A neutral native O interstitial (O$_\text{i}$) in β-MnO$_{2}$ (Mn-rich environment, 24 atoms per supercell) was studied in DFT-PBEsol, where its defect formation energy equals 7.71 eV.

A neutral Se-on-Sn antisite (Se$_\text{Sn}$) in Pt$_{2}$SnSe$_{6}$ in P-3m1 (36-atom supercell, elemental reference states) was studied in PBE+D3(BJ), where its defect formation energy equals 1.46 eV.

Within SevenNet-0 (machine-learned potential), a neutral Ca-on-Ba antisite (Ca$_\text{Ba}$) in CaBa$_{3}$H$_{8}$ in Pm-3m (48-atom supercell, elemental reference states) is found to have a defect formation energy of 0.18 eV.

A neutral Mg vacancy (site 1 of 2) in Mg4ZnO5 in R-3m (40-atom cell, from the pure elements) was studied in PET-OMat-S (machine-learned potential), where its defect formation energy equals 7.26 eV.

Neutral Li in an interstitial position (Li$_\text{i}$) in AlN (Al-rich environment, 36 atoms per supercell) was studied in DFT-PBE, where its defect formation energy equals 4.01 eV.

Within DFT-PBEsol, a neutral vacancy on the In sublattice (V$_\text{In}$) in InAlSc$_{2}$N$_{4}$ in Pmm2 (biaxially strained by -1.6% in the (001) plane (ordered-cell indices), supercell of 32 atoms, chemical potentials of the pure elements) is found to have a defect formation energy of 4.36 eV.

A neutral Ti-on-Nb antisite (Ti$_\text{Nb}$) in NbTaTi$_{2}$C$_{4}$ in R3m (32-atom supercell, elemental reference states) was studied in MACE-MPA-0 (machine-learned potential), where its defect formation energy equals -0.78 eV.

Neutral F in an interstitial position (F$_\text{i}$) in Sn$_{3}$GeO$_{8}$ in Pmmm (24-atom supercell, elemental reference states) was studied in PW91 (remark: doubtful: it includes the strain energy of another functional's geometry), where its defect formation energy equals 1.37 eV.

Within PBE+D3, a neutral native N interstitial (N$_\text{i}$) in GaN (N-rich environment, 36 atoms per supercell) (remark: doubtful: it includes the strain energy of another functional's geometry) is found to have a defect formation energy of 4.71 eV.

Within DFT (LDA), a neutral Ta-on-Hf antisite in HfTa2C3 in P-3m1 (48-atom cell, from the pure elements) (remark: doubtful: it includes the strain energy of another functional's geometry) is found to have a defect formation energy of 0.93 eV.

A neutral vacancy on the Se sublattice (V$_\text{Se}$) (site 6 of 7) in MoW$_{3}$Se$_{7}$Te in P3m1 (36-atom supercell, elemental reference states) was studied in DFT-PBE (remark: doubtful: it includes the strain energy of another functional's geometry), where its defect formation energy equals 2.72 eV.

Within PET-OMat-S (machine-learned potential), neutral H in an interstitial position (H$_\text{i}$) in ZnMgO$_{2}$ in R-3m (28-atom supercell, elemental reference states) is found to have a defect formation energy of 2.57 eV.

Within PET-MAD-S 1.6 (machine-learned potential), a neutral S-on-Pt antisite (S$_\text{Pt}$) (next to 3 S and 3 Se) in Pt$_{2}$S$_{2}$SeTe in P3m1 (24-atom supercell, elemental reference states) (remark: doubtful: it includes the strain energy of another functional's geometry) is found to have a defect formation energy of 2.78 eV.

Within DFT-PBEsol, a neutral Mg-on-Cu antisite (13-fold site) in MgCu in P4mm (24-atom cell, Cu-rich) is found to have a defect formation energy of 0.30 eV.

A neutral vacancy on the Mg sublattice (V$_\text{Mg}$) in α-MgCl$_{2}$ (Cl-rich chemical potentials, 36 atoms per supercell, biaxial ε$_{∥}$ = +2% in (0001)) was studied in PBE+D3(BJ), where its defect formation energy equals 1.97 eV.

A neutral Co-on-Ge antisite (Co$_\text{Ge}$) in Co$_{4}$GeSi$_{3}$ in R3 (32-atom supercell, elemental reference states) was studied in TPSS (remark: doubtful: it includes the strain energy of another functional's geometry), where its defect formation energy equals 1.24 eV.

A neutral vacancy on the Ge sublattice (V$_\text{Ge}$) (next to 4 Si) in SnSi$_{5}$C$_{4}$Ge$_{2}$ in P1 (24-atom supercell, elemental reference states) was studied in DFT-PBEsol, where its defect formation energy equals 0.05 eV.

A neutral vacancy on the Sb sublattice (V$_\text{Sb}$) (5-fold site) in Zr$_{2}$CuSb$_{3}$ in P-4m2 (24-atom supercell, elemental reference states) was studied in DFT-PBE (remark: doubtful: it includes the strain energy of another functional's geometry), where its defect formation energy equals 2.50 eV.

Within DFT-PBEsol, a neutral Ag-on-Al antisite (Ag$_\text{Al}$) (next to 4 Ag and 8 Al) in Al$_{3}$Ag in Cmmm (Ag-rich environment, 32 atoms per supercell) is found to have a defect formation energy of -0.18 eV.

A neutral Ni-on-Pt antisite (Ni$_\text{Pt}$) in Ni$_{6}$PtFe in P4/mmm (32-atom supercell, elemental reference states) was studied in TPSS (remark: doubtful: it includes the strain energy of another functional's geometry), where its defect formation energy equals 0.51 eV.

A neutral S-on-Mo antisite (S$_\text{Mo}$) in MoZrS$_{4}$ in P-6m2 (24-atom supercell, elemental reference states) was studied in DFT-PBE (remark: doubtful: it includes the strain energy of another functional's geometry), where its defect formation energy equals 4.97 eV.

Within DFT-PBE, a neutral vacancy on the Sc sublattice (V$_\text{Sc}$) (site 2 of 2) in Sc$_{2}$GaLaO$_{6}$ in R3 (40-atom supercell, elemental reference states) is found to have a defect formation energy of 12.53 eV.

Within PBE+D3(BJ), a neutral Si-on-Ge antisite (Si$_\text{Ge}$) in Ge$_{3}$Si$_{3}$N$_{8}$ in P-6 (28-atom supercell, elemental reference states) (remark: doubtful: it includes the strain energy of another functional's geometry) is found to have a defect formation energy of -2.76 eV.

Within AM05, a neutral vacancy on the P sublattice (V$_\text{P}$) in GaInPAs in R3m (28-atom supercell, elemental reference states) (remark: doubtful: it includes the strain energy of another functional's geometry) is found to have a defect formation energy of 2.62 eV.

A neutral As-on-Sb antisite (As$_\text{Sb}$) (site 1 of 3) in In$_{6}$AsSb$_{5}$ in P-4m2 (24-atom supercell, elemental reference states) was studied in DFT (LDA) (remark: doubtful: it includes the strain energy of another functional's geometry), where its defect formation energy equals 0.08 eV.

Within SevenNet-l3i5 (machine-learned potential), neutral O in an interstitial position (O$_\text{i}$) in NbTiHf$_{2}$N$_{4}$ in Pmmm (32-atom supercell, elemental reference states) is found to have a defect formation energy of -0.19 eV.

Within SevenNet-0 (machine-learned potential), a neutral vacancy on the In sublattice (V$_\text{In}$) (site 1 of 2) in Al$_{2}$InN$_{3}$ in Cm (36-atom supercell, elemental reference states) is found to have a defect formation energy of 5.45 eV.

A neutral O interstitial in B20 CoSi in P213 (32-atom cell, Si-rich) was studied in DFT-PBE (remark: doubtful: it includes the strain energy of another functional's geometry), where its defect formation energy equals 2.94 eV.

Neutral H in an interstitial position (H$_\text{i}$) in Ga$_{2}$Ag in P4/mmm (Ga-rich environment, 24 atoms per supercell) was studied in DFT-PBE, where its defect formation energy equals 0.82 eV.

Within DFT-r2SCAN, a neutral Sn-on-Si antisite (Sn$_\text{Si}$) (site 1 of 3) in SnSi$_{3}$C$_{4}$ in P3m1 (32-atom supercell, elemental reference states) (remark: doubtful: it includes the strain energy of another functional's geometry) is found to have a defect formation energy of 2.61 eV.

Within MACE-MPA-0 (machine-learned potential), a neutral vacancy on the In sublattice (V$_\text{In}$) (site 2 of 2) in Al$_{2}$GaIn$_{2}$P$_{5}$ in Cm (30-atom supercell, elemental reference states) is found to have a defect formation energy of 2.70 eV.

Within SevenNet-l3i5 (machine-learned potential), a neutral vacancy on the Hf sublattice (V$_\text{Hf}$) (site 3 of 3) in HfSiC$_{2}$ in P3m1 (36-atom supercell, elemental reference states) is found to have a defect formation energy of 7.15 eV.